First-principles data

According to B2GP-PLYP-D3(BJ)//ωB97X-D3(BJ), the gas-phase dissociative electron attachment e⁻ + SnMe(NH2) → SnMe⁻ + NH2 (remark: not checked against measurements) has a thermochemical threshold at 0 K of 2.40 eV.
According to HSE06-D3(BJ)//r²SCAN+rVV10 with a ωB97M-V cluster correction, the etch step (*O)3SiF + H2O(g) + H2O(g) → (*O)2SiF(OH) + *OH + H2O(g) (H2O breaking the Si-O back bond, with a second H2O as the proton's relay) on α-cristobalite SiO₂(101) slab terminated by 4.9 single Si–OH groups per nm² of surface (lateral cell size: 1.63 nm²) (remark: r2SCAN+rVV10 missed its lab check on barriers; a better way to the gas may need less) has an effective barrier (largest energy rise from an earlier to a later state along the pathway, including desorption) of 1.50 eV.
At the PBE0-D3(BJ)//ωB97X-D3(BJ) level, the gas-phase ion-pair formation e⁻ + ZnMe(OtBu) → Zn(OtBu)⁺ + CH3⁻ + e⁻ (remark: not checked against measurements) shows a thermochemical threshold at 0 K of 11.17 eV.
According to r²SCAN ΔSCF on r²SCAN+rVV10 geometries, a C atom (in C2H6N; bonded to 3 H and N; one of 2 alike) of the adsorbed product of the step SiMe3(NMe2) → SiMe3* + NMe2* on clean TiN(100) surface (coverage = 0.86/nm2) (remark: not checked against measurements; the product may have lower forms; the hole is probably overscreened in this small cell) has a C 1s core-level shift vs. C bound to 3 H and N in gas-phase DMATMS after adding the work function of the adsorbate-free surface of -2.19 eV and a final-state contribution to the C 1s core-level shift relative to C bonded to 3 H and N in gas-phase SiMe3(NMe2) (work function of the adsorbate-free surface added) of -2.14 eV.
According to scalar-relativistic LDA, an isolated pair of neutral Ge and Y atoms (lowest electronic state found, relative to the separate atoms) (remark: not checked against measurements) has an interaction energy ΔE_int at 1.3 Å of 40.69 eV, an interaction energy ΔE_int at 1.4 Å of 26.03 eV, an interaction energy ΔE_int at 1.5 Å of 16.30 eV, an interaction energy ΔE_int at 1.6 Å of 9.826 eV, an interaction energy ΔE_int at 1.8 Å of 2.530 eV and an interaction energy ΔE_int at 2 Å of -0.897 eV.
According to r²SCAN+rVV10, MoOF4 adsorbed on Cu₂O(100) with a bridging OH density of 5.6 nm⁻², as a model of the native oxide on Cu (1.43 nm² periodic slab model) (remark: an electron probably moves on adsorption) has a μ_cell(after adsorption) − μ_cell(before adsorption), positive for the positive end outward of -0.90 e Å, a zero-point vibrational energy correction to E_ads of 0.03 eV and a harmonic-limit adsorption entropy at 250 °C, 1 bar of -175 J/(mol K).
According to DFT (PBEsol), Ca₃Ga₅ (space group Cmcm) (structure optimized with r2SCAN, axes chosen so that c > b > a) has a ballistic conductance per unit area across the (001) plane of 0.198 ×10¹⁵ S/m², a ballistic conductance per unit area across the (100) plane of 0.338 ×10¹⁵ S/m², a ballistic conductance per unit area across the (010) plane of 0.169 ×10¹⁵ S/m², a ballistic conductance per unit area across the (110) plane of 0.319 ×10¹⁵ S/m², a ballistic conductance per unit area across the (101) plane of 0.329 ×10¹⁵ S/m² and a ballistic conductance per unit area across the (011) plane of 0.181 ×10¹⁵ S/m².
According to HSE06 on r²SCAN geometries, an O atom (bonded to 2 In and 2 Zn; 2.68 Å from the defect) at interstitial H (charge -1; as a hydroxyl; nearest metals Zn at 2.6 Å, In at 2.7 Å, In at 2.8 Å, Zn at 2.9 Å and Zn at 2.9 Å) in a-InZnO (In:Zn = 1:3) (remark: such values missed their lab check; a learned potential made the glass; it may ionize in a larger cell; metals trap two of the electrons, and in HSE06 such forms are almost never as stable as charge +1) has a NQCC C_Q for ¹⁷O of 3.60 MHz.
At the transition-state theory on r²SCAN+rVV10 level, the reaction [C5H7O2]* + HfCl4 → Cl* + [C5H7O2]HfCl3* at a full inhibitor layer of acetylacetone (enol) (bound by Hacac → C5H7O2* + ½ H2; 2.7 per nm²) on bare (110) face of tungsten (1.48 nm² slab cell, gas phase at 10 Pa) (remark: not checked against measurements; a higher saddle may lie on the way; an unconfirmed saddle; with estimated vibrations) shows a log10 of the forward prefactor in s⁻¹ at 250 °C, with the adsorbed state as the initial state of 11.8 and a log10 of the forward rate constant from the adsorbed state (s⁻¹) at 250 °C of 2.7.
At the HISS level, an oxygen divacancy (V_O–V_O) in monoclinic gallium sesquioxide (O sites: CN = 3 to Ga, d_avg = 1.91 Å, and CN = 3 to Ga, d_avg = 1.87 Å, M = 1 μB (q = +3), 0 μB (q = +2), metastable at q = +3) (remark: one charge is never the lowest (negative U); the pair isn't bound at some charges; such values missed their lab check) shows a ΔE_rel at q = +3, initial geometry q = +2 of 1.43 eV, a Huang–Rhys S of the final charge state +3 after a vertical transition at the geometry of charge state +2 of 62, an effective phonon energy at charge +3, +3/+2 configuration coordinate of 19 meV, a ΔE_rel at q = +2, initial geometry q = +3 of 1.78 eV, a Huang–Rhys S of the final charge state +2 after a vertical transition at the geometry of charge state +3 of 60 and an effective phonon energy at charge +2, +3/+2 configuration coordinate of 26 meV.
At the RPBE level, a single Cu adatom on Ru(0001) under 3% of biaxial tension (remark: the same calculation in r2SCAN+rVV10 missed its lab check on metal adatoms) shows an adsorption energy relative to the free atom (negative = bound) of -2.821 eV.
According to r²SCAN+rVV10, the reaction Hf* + 4 F* + 2 HCOOH(g) → Hf vacancy + HfF2(HCOO)2(g) + 2 HF(g) at a top Hf atom (originally bonded to 6 F) on (100) surface of HfF₄ (in-plane supercell area: 1.52 nm2) (remark: this method missed its lab check on which materials etch) has an overall ΔE per removed atom of 3.94 eV.
According to r2SCAN meta-GGA, substitutional tantalum on the zirconium site (Ta_Zr) in ZrO₂ (zirconium(IV) oxide) (space group Pca2₁) (remark: the spin is unsure) has an unpaired electron count at charge +1 of 0.0, an unpaired electron count at charge 0 of 1, an unpaired electron count at charge -1 of 2, a Ta site-projected magnetic moment inside the PAW augmentation sphere, defect charge 0 of 0.57 μB and a Ta site-projected magnetic moment inside the PAW augmentation sphere, defect charge -1 of 1.09 μB.
At the ωB97M-V/SMD//B3LYP-D4 level, the aqueous cleavage of the Si-O bond of Si(OH)-O at a corner of the prism Si6O9, on the edge between its two triangles, whose other corners bear H (a cluster model of SiO2) by acid hydrolysis with H3O⁺ (3 further explicit waters, etchant at 1 mol/L, associative path) (remark: this method missed its lab check; the change with temperature is unreliable; probably too high, as the hydronium must stay beside the bond) shows a ΔG‡ at 80 °C (maximum rise in G from the reactants or any prior minimum) of 109.4 kJ mol⁻¹, a base-10 logarithm of the per-bond Eyring rate in s⁻¹ at 80 °C and an etchant concentration of 1 mol L⁻¹ of -3.3, a ΔG‡ at 160 °C (maximum rise in G from the reactants or any prior minimum) of 124.5 kJ mol⁻¹ and a base-10 logarithm of the per-bond Eyring rate in s⁻¹ at 160 °C and an etchant concentration of 1 mol L⁻¹ of -2.1.
According to r2SCAN meta-GGA, cleavage fracture on (211) planes in Si (elemental silicon) (space group Fd-3m) (cleaved through an atomic plane, its atoms divided between the two surfaces) (remark: this cut was chosen for its relaxed work, and a flat one may break fewer bonds) has a largest site magnetic moment with the two halves pulled rigidly apart by 1.9 Å of 0.21 μB, a largest site magnetic moment with the two halves pulled rigidly apart by 2.6 Å of 0.24 μB, a largest site magnetic moment with the two halves pulled rigidly apart by 3.6 Å of 0.25 μB and a maximum local magnetic moment at large rigid separation of 0.24 μB.
At the ωB97X-D3(BJ) level, the reactant complex of the gas-phase reaction Hf(CH3O)3Cp + Si(OH)(NH2)3 → Hf(OSi(NH2)3)(CH3O)2Cp + CH3OH (singlet; second reactant: a molecular model of a silanol on nitride; surface modeled: silicon nitride) shows a distance between the H and O atoms that become bonded in the reaction of 1.67 Å and a MBO of the H–O bond that forms in the reaction of 0.11.
According to harmonic transition-state theory on rev-vdW-DF2, the decomposition of adsorbed Ta(NH₂)F₄ to adsorbed Ta(NH₂)F₃ and adsorbed F on the nitrogen-terminated (10-11) face of ε-TaN (remark: this method missed its lab check on barriers) has a 200 °C forward rate constant, log10(k/s⁻¹) of 10.1, a 300 °C forward rate constant, log10(k/s⁻¹) of 10.6, a 400 °C forward rate constant, log10(k/s⁻¹) of 11.0 and a log₁₀(k_−1/s⁻¹), reverse step, per site with θ = 1 for each reacting adsorbate, T = 300 °C of 1.4.
At the r²SCAN ΔSCF on r²SCAN+rVV10 geometries level, a C atom (in CH3In; bonded to 3 H and In) of reacted InMe3 (split into CH3In (on Al and Ru) and 2 × CH3 (on Al and Ru)) on clean RuAl(110) surface (coverage = 1.00/nm2) (remark: its lab check passed, but had no case like this; other products may be lower; a charge-transfer final state, so the main line may lie higher) shows a C 1s core-level binding energy relative to E_F (calibrated against one experimental peak) of 283.75 eV.
At the harmonic transition-state theory on optB88-vdW//rev-vdW-DF2 level, SiBrCH₃* → CH₃* + SiBr* on Si-terminated NbSi₂(10-12) (remark: the same calculation in rev-vdW-DF2 missed its lab check on barriers) shows a 200 °C forward rate constant, log10(k/s⁻¹) of -0.1, a 300 °C forward rate constant, log10(k/s⁻¹) of 2.1, a 400 °C forward rate constant, log10(k/s⁻¹) of 3.6 and a log₁₀(k_−1/s⁻¹), reverse step, per site with θ = 1 for each reacting adsorbate, T = 300 °C of -1.3.
At the collision-limit rate theory on PBE0-D3(BJ)//ωB97X-D3(BJ) level, the gas-phase ligand exchange Sc(N(CH3)2)3 + AlH3 → ScH(N(CH3)2)2 + AlH2(N(CH3)2) (remark: not checked against measurements; no saddle was found, and the real rate may be far lower; the pair may be trapped as a complex) shows a log10 of an upper bound on the high-pressure-limit rate coefficient in cm³ molecule⁻¹ s⁻¹ at 100 °C of -9.4, a log10 of an upper bound on the high-pressure-limit rate coefficient in cm³ molecule⁻¹ s⁻¹ at 200 °C of -9.4, a log10 of an upper bound on the high-pressure-limit rate coefficient in cm³ molecule⁻¹ s⁻¹ at 300 °C of -9.3 and a log10 of an upper bound on the high-pressure-limit rate coefficient in cm³ molecule⁻¹ s⁻¹ at 400 °C of -9.3.
According to CCSD(T)//ωB97X-D3(BJ), the gas-phase dissociative ionization e⁻ + dmamp → (CH3)2NCH2C(CH3)2 + O⁺ + 2 e⁻ (parent molecule: 1-dimethylamino-2-methyl-2-propoxyl radical) (remark: not checked against measurements) has a thermochemical threshold at 0 K of 17.36 eV.
According to LAK with a full core hole on r²SCAN geometries, an O atom (neighbours Zn at 2.02 Å (which has 5 O), In at 2.09 Å (4 O), In at 2.32 Å (5 O), In at 2.33 Å (5 O); 2.53 Å from the defect) at an O vacancy (charge +2; the missing O was bonded to 1 In, 1 Ga and 1 Zn; nearest metals Zn at 2.1 Å, Ga at 2.4 Å, In at 2.5 Å, In at 3.0 Å and Zn at 3.0 Å) in amorphous phase of In-Ga-Zn-O with 4:2:3 cation stoichiometry (remark: such values missed their lab check; a learned potential made the glass) has an O K-edge NEXAFS onset shift referenced to the same atom without the defect of -1.04 eV and an O K-edge absorption centroid shift relative to the same atom without the defect of -0.21 eV.
According to r2SCAN meta-GGA, the carbon-scandium pair (Cᵢ–Sc_Si) in 4H-carborundum (4H polytype, charge +1, Cs symmetry, local vibrational mode: the only one, mainly a stretch of C-C) has a fraction of the mode's kinetic energy on one C atom 1.26 Å from the defect C atom of 0.51, a mode kinetic energy fraction on the defect C of 0.49 and an angle of the mode eigenvector to the crystallographic c axis at the defect's carbon atom of 72 deg.
According to TASK on r²SCAN geometries, crystalline silicon (Fd-3m) with 7.7×10²⁰ cm⁻³ of carbon impurities occupying 1.56% of the lattice sites (neutral dopants in a periodic supercell, undoped r2SCAN lattice parameters, without SOC) (remark: not checked against measurements) has a ΔE_VBM (doped minus undoped, host cores aligned) of 0.000 eV, a spectral weight P_Km(k) of the valence band edge state of 96 %, a VBM weight on C of 1.5 %, a doping-induced conduction band edge shift (aligned at the host cores) of -0.008 eV, a Bloch character retained by the conduction band edge of 90 % and a proportion of the CBM wavefunction residing on C of 2.4 %.
At the DFT (PBEsol) level, CaCu₂Ge₂ (space group I4/mmm) (r2SCAN-relaxed structure) shows a ballistic conductance per unit area across the (001) plane of 0.713 ×10¹⁵ S/m², a ballistic conductance per unit area across the (100) plane of 0.542 ×10¹⁵ S/m², a ballistic conductance per unit area across the (110) plane of 0.545 ×10¹⁵ S/m², a ballistic conductance per unit area across the (101) plane of 0.579 ×10¹⁵ S/m² and a ballistic conductance per unit area across the (111) plane of 0.561 ×10¹⁵ S/m².
According to ωB97M-V//ωB97X-D3(BJ), the gas-phase dissociation RhCl2(NH2)⁺ → RhCl2⁺ + NH2 (remark: not checked against measurements; a ground state's spin is unsure) has a reaction energy for dissociation at 0 K of 3.02 eV.
At the PBEsol ΔSCF on r²SCAN+rVV10 geometries level, a surface Al atom (bonded to 6 Ni and 4 Al, and to B of the adsorbate; 0.1 Å above the adsorbate-free surface's top heavy atom) beside intact adsorbed BH3 on clean NiAl(110) surface (coverage = 1.08/nm2) (remark: its lab check passed, but had no case like this) shows an Al 2p3/2 chemical shift referenced to the substrate's own Al 2p3/2 line of 0.20 eV.
At the ωB97M-V//ωB97X-D3(BJ) level, the loss of SiH₃ from AsH(SiH₃) to give AsH in the gas phase (remark: not checked against measurements) shows a dissociation energy at 0 K of 2.62 eV.
At the optB88-vdW//rev-vdW-DF2 level, adsorbed CH₃NCO on Cu(111) (remark: the same calculation in rev-vdW-DF2 missed its lab check) shows a ΔE_ads (negative for stable adsorption) of -0.42 eV and a formation energy relative to CH₄(g), NH₃(g), H₂O(g) and H₂(g) of 3.16 eV.
According to a mean-field microkinetic model on RPBE//rev-vdW-DF2 (worse than guessing on published processes), WOCl₄/SiH₂I₂ thermal ALD of WSi₂ (WOCl₄ dosed first) on Si-terminated t-WSi₂(112) (t = tetragonal) (doses: 10 Pa for 2 s then 100 Pa for 10 s, with 5 s purges) (remark: this model missed its lab check; some by-products' volatility is assumed; saturation is unsure, as dense layers rebuild the surface; no growth of WSi2, with solid SiO2 favoured; that may be false, as this functional puts deposition too far uphill) has a net Si atom uptake per ALD cycle at 100 °C of 0.00 atoms/nm², a net W atom uptake per ALD cycle at 100 °C of 0.00 atoms/nm², a net Si atom uptake per ALD cycle at 200 °C of 0.00 atoms/nm² and a net W atom uptake per ALD cycle at 200 °C of 0.00 atoms/nm².
At the ωB97M-V//ωB97X-D3(BJ) level, gaseous WF2(NH2) (name: amidodifluorotungsten) (remark: not checked against measurements) shows a first VDE of the corresponding monoanion of 0.91 eV.
According to ωB97M-V/C-PCM//B3LYP-D4, the Si-Si bond-breaking attack of NH₂O⁻(aq) on the SiH(SiH₃)₂-SiH₃ cluster model of silicon (3 added explicit waters, c(etchant) = 1 mol/L, along the associative path) (remark: this method missed its lab check; the change with temperature is unreliable) has a base-10 logarithm of the per-bond Eyring rate in s⁻¹ at 80 °C and an etchant concentration of 1 mol L⁻¹ of 3.2.